Calculated properties

1. amorphous Ga-Zn oxide (Ga:Zn = 1:5), O atom (of a hydroxyl; neighbours Zn at 2.05 Å (which has 4 O), Zn at 2.06 Å (3 O), Zn at 2.22 Å (4 O); H at 0.975 Å; 0.98 Å from the defect) at an O vacancy holding two H (charge +2; as one H on metal and a hydroxyl; the missing O was bonded to 4 Zn; nearest metals Zn at 2.1 Å, Zn at 2.2 Å, Zn at 2.3 Å, Zn at 2.8 Å and Zn at 3.7 Å): HSE06 on r2SCAN geometries (remark: such values missed their lab check; a learned potential made the glass) quadrupole coupling C_Q of ¹⁷O -5.58 MHz, field-gradient asymmetry η 0.15
2. amorphous phase of InGaZnO4 (270 K/ps quench), O atom (bonded to 1 In and 2 Ga at 1.92 to 2.14 Å), no defects, quench #2: DFT-r2SCAN (remark: such values missed their lab check; a learned potential made the glass; the sign means little, as η is near 1) quadrupole coupling C_Q of ¹⁷O -3.39 MHz, field-gradient asymmetry η 0.93
3. non-crystalline In–Ga–Zn oxide with [In]:[Ga]:[Zn] = 5:1:3, O atom (bonded to 3 In and 1 Zn at 2.03 to 2.27 Å), no defects, quench #2: r2SCAN with semicore states (remark: such values missed their lab check; a learned potential made the glass) quadrupole coupling C_Q of ¹⁷O 3.79 MHz
4. amorphous indium gallium oxide with an atomic In:Ga ratio of 1:2, O atom (bonded to 2 In and 1 Ga; 3.35 Å from the defect) at an O vacancy holding two H (charge 0; as two H on metals; the missing O was bonded to 1 In and 2 Ga; nearest metals Ga at 1.9 Å, In at 2.4 Å, In at 3.1 Å, Ga at 3.3 Å and Ga at 3.4 Å): HSE06 on r2SCAN geometries (remark: such values missed their lab check; a learned potential made the glass; includes a lasting rearrangement of the glass) quadrupole coupling C_Q of ¹⁷O 4.82 MHz